According to PBE0@PBE, the (11-20) surface of InAl2P2As (P3m1) (6.0 Å film) has a VBM depth below vacuum of 6.2 eV.

At the PBEsol level, the (100) surface of GaPO4 (I-4) (9.9 Å film) shows a VBM depth below vacuum of 8.5 eV.